Computed values

BaSrHf2O6 (P4/mmm, #123) was studied in PET-OMAD-S (machine-learned potential), where its cell volume per atom equals 14.0 Å³/atom.
Ni2Cu3 (R-3m) was studied in DFT (PBEsol), where its cell volume per atom equals 10.9 Å³/atom.